With DFT-LDA, we obtain for LaPO4 (P21/c) (remark: of the electrons alone, at long wavelengths) a refractive index of 1.91 and a birefringence of 0.0588. In experiments on it, the refractive index is 1.785 (monazite, at 589 nm, least principal value).
Calculations on BaGd₂ZnO₅ (#62) (using the r²SCAN-D3 relaxed structure) with HSE06 hybrid DFT (remark: on the structure from r²SCAN+D3, of the electrons alone, at long wavelengths) yield a refractive index of 2.03 and a birefringence of 0.0224.